Calculated properties

L12 NbRh3 by SG4 -> average DOS within approximately ±0.4 eV of the Fermi level 0.624 states/eV per atom